First-principles data

DFT-r2SCAN predicts that a (101) surface slab of Sc₃PdGa₂ (≈9-Å-thick layer, film plane {310} in the underlying cubic frame, outermost Ga exchanged for In) has a density of states within about 0.2 eV of the Fermi level of 0.756 states/eV per atom.